Simulation summary

| Compound | Case | Theory | Remark | Result |
|---|---|---|---|---|
| the reaction CH3C(CH)O* + O* → CH3C(C)O* + OH* on Ru(10-15) | - | optB88-vdW//rev-vdW-DF2 | not checked against measurements | reaction energy (each species adsorbed separately) -0.37 eV |
| gas-phase dissociative electron attachment e⁻ + AsH(iPr) → AsH + iPr⁻ | - | r2SCAN-D4//ωB97X-D3(BJ) | not checked against measurements | thermochemical threshold energy at 0 K 2.54 eV |
| NaCl-type rhodium monohydride | - | rev-vdW-DF2 | - | highest phonon frequency, without LO-TO splitting 592 cm-1; zero-point energy 0.050 eV/atom; vibrational entropy at 298 K per mole of formula units 48.8 J/(mol K) |
| product complex of the gas-phase ligand exchange Cu(acac)2 + BH3 → CuH(acac) + BH2OC(CH3)(CHC(CH3)(O)) | doublet; acac: acetylacetonate | ωB97X-D3(BJ) | - | B-O distance (bond that the reaction forms) 1.51 Å; B-O Mayer bond order (bond that the reaction forms) 1.70 |